DFT results

Calculations on the reaction AlCl2* + F* → Al vacancy + AlFCl2(g) at a top Al atom (originally bonded to 5 F) on AlF3 (amorphous) (simulation cell with a 1.39 nm² cross-section parallel to the surface) with rev-vdW-DF2//r²SCAN+rVV10 (remark: not checked against measurements; one site of one small amorphous model) yield a desorption energy of the volatile etch product of 3.40 eV.
Calculations on the reaction Al(Me2amd)3* + 3 H* (on O) → Al vacancy holding 3 H + Al(Me2amd)3(g) (Me2amd = N,N'-dimethylacetamidinate) at a top Al atom (originally bonded to 3 O) on clean surface of amorphous Al2O3 (simulation cell with a 1.11 nm² cross-section parallel to the surface) with HSE06-D3(BJ)//r²SCAN+rVV10 (remark: not checked against measurements; a state may be metastable; crowded by its periodic images; one patch of a glass that a learned potential made) yield a desorption energy of the volatile etch product of 3.06 eV.
Calculations on the reaction Hf(CH3)3* + F* → Hf vacancy + HfF(CH3)3(g) at a top Hf atom (originally bonded to 5 F and 1 O) on amorphous HfO2 with 6.7 F per nm² (1.19 nm² cell) with r²SCAN+rVV10 (remark: not checked against measurements; one patch of a glass that a learned potential made; the surface is metastable, as it has a lower form) yield a desorption energy of the volatile etch product of 3.67 eV.